Calculations on Sb<sub>2</sub>Te<sub>3</sub> in Pnma, no. 62 ((100) plane strained biaxially by +1%) with r2SCAN0 (remark: doubtful) yield a computed band gap of 1.53 eV. In experiments on unstrained Sb2Te3 (rhombohedral, R-3m), the band gap is 0.3 eV.